crystal, space group, system, method, remark, surface energy [J/m2]
MgPt2Al, P4/mmm, "(110) surface, 6.1 Å film", PET-OMat-S (machine-learned potential), -, 1.34
Zn6S5Te(100), "C2, monoclinic", 17.4 Å film, r²SCAN+D3(BJ)-ATM, -, 0.65
Fr2SnI4, I4/mmm, "(100) surface, 9.2 Å film", HISS+SOC, doubtful: it includes the strain energy of another functional's geometry, 0.10
SrGaP, Pnma, "(001) surface, 8.7 Å film", GGA-PBEsol, -, 0.72